First-principles data

Formula  System  Method  Remark  ⁷⁵As isotropic hfcc [MHz]  ⁷⁵As dipolar hyperfine coupling A_dip (A∥ = A_iso + 2A_dip) [MHz]
zinc-blende gallium(III) arsenide  tin-vacancy pair (Sn_Ga–V_As), charge +1, spin 1/2, about Cs symmetry, nucleus: As with 3 Ga at 2.44 to 2.46 Å and 1 Sn at 2.73 Å, 5.99 Å from the atom with the most spin  DD-PBE0 on HSE06 geometries  this charge is never the stable one; the isotropic part lacks core polarization  246  22.7